Calculated properties

HISS run on ZrRhCuSi2 [I-4m2], (100) surface, 5.6 Å film finished: work function φ = 4.45 eV
BEEF-vdW run on ZrPo [P63/mmc, no. 194], (10-10) surface plane, t_film = 13.0 Å finished: work function φ = 3.80 eV
GGA-PBEsol run on Hf3TaMn4 [P4/mmm, no. 123], (110) surface plane, t_film = 10.9 Å finished: work function φ = 4.46 eV
GGA-PBEsol run on NaCl-type ErS, (110) surface plane, t_film = 9.7 Å (remark: not the ground state) finished: work function φ = 2.51 eV
GGA-PBEsol run on MoPd5 [P-62m, no. 189], (10-10) surface plane, t_film = 8.3 Å finished: work function φ = 4.88 eV
r²SCAN run on YPdAuIn [F-43m, no. 216], (110) surface plane, t_film = 7.2 Å finished: work function φ = 3.79 eV
rev-vdW-DF2 run on SrHfPt [P4/nmm], (100) surface, 11.7 Å film finished: work function φ = 3.35 eV
optB88-vdW run on TiNb2 [I4/mmm, no. 139], (100) surface plane, t_film = 11.4 Å finished: work function φ = 3.17 eV
BLYP run on VSn [I4/mmm, no. 139], (001) surface plane, t_film = 22.3 Å finished: work function φ = 3.90 eV
r²SCAN run on SrAu2Zn2 [P4/nmm, no. 129], (100) surface plane, t_film = 4.5 Å finished: work function φ = 3.59 eV
HSE12s run on ZrTaAlC [P63mc, no. 186], (10-10) surface plane, t_film = 5.5 Å finished: work function φ = 4.28 eV
HSE run on LuCd, film, in (110) orientation,, ≈13 Å thick, Cd → In substitution at the outermost Cd sites finished: work function φ = 3.99 eV
SCAN+rVV10 run on Mo2CoNi [I4/mmm, no. 139], (100) surface plane, t_film = 5.5 Å (remark: doubtful) finished: work function φ = 4.37 eV
r²SCAN run on Pd6Ag2B [Fm-3m], (111) surface, 18.5 Å film finished: work function φ = 4.89 eV
GGA-PBEsol run on LaCo2B2 [I4/mmm, no. 139], (100) surface plane, t_film = 7.1 Å finished: work function φ = 3.93 eV
r²SCAN run on TiVSn [I4/mmm, no. 139], (001) surface plane, t_film = 7.1 Å finished: work function φ = 4.22 eV
r²SCAN run on VRh2Ga [P4/mmm, no. 123], (110) surface plane, t_film = 7.9 Å finished: work function φ = 4.71 eV
HSE run on Co5NiGa6 [Cmmm, no. 65], (010) surface plane, t_film = 18.1 Å (remark: doubtful) finished: work function φ = 4.52 eV
SG4 run on TiAs2-type HfSb2, (010) surface plane, t_film = 11.2 Å finished: work function φ = 4.68 eV
r2SCAN+rVV10 run on Cr2Rh3Pt4 [C2/m], (001) surface, 22.9 Å film (remark: not the ground state; doubtful) finished: work function φ = 4.74 eV
r2SCAN+SOC run on La4RuAu [C2/c, no. 15], (001) surface plane, t_film = 12.2 Å finished: work function φ = 2.56 eV
MGGAC run on Ti4IrCu [P4/mmm, no. 123], (110) surface plane, t_film = 4.2 Å finished: work function φ = 4.25 eV
MS-B86bl run on Hf4InGaN2 [P-6m2, no. 187], (11-20) surface plane, t_film = 8.0 Å finished: work function φ = 3.24 eV
r²SCAN run on LaZnSi [P63/mmc, no. 194], (11-20) surface plane, t_film = 8.3 Å finished: work function φ = 3.46 eV
HSE run on TiTa2Ru4Al [R-3m], (11-20) surface, 6.5 Å film finished: work function φ = 4.68 eV
GGA-PBEsol run on PdAg2 [I4/mmm], (001) surface, 17.8 Å film (remark: doubtful) finished: work function φ = 4.54 eV
r²SCAN run on Rh5Co [P-3m1, no. 164], (10-10) surface plane, t_film = 9.2 Å finished: work function φ = 4.74 eV
HSE run on Au2Ag [Pnma, no. 62], (100) surface plane, t_film = 11.6 Å (remark: doubtful: the k-mesh, or the interpolation on it, may be too coarse) finished: work function φ = 4.54 eV
HSE run on Y5Ru4Ga [P4/mmm, no. 123], (101) surface plane, t_film = 13.3 Å finished: work function φ = 3.55 eV
r2SCAN+rVV10 run on MoRuNi [P21/m, no. 11], (010) surface plane, t_film = 8.4 Å finished: work function φ = 4.92 eV
vdW-DF3-opt1 run on YAl [Pm-3m], (110) surface, 10.1 Å film finished: work function φ = 3.48 eV
GGA-PBEsol run on NbWAl6 [C2/m, no. 12], (010) surface plane, t_film = 9.7 Å finished: work function φ = 4.44 eV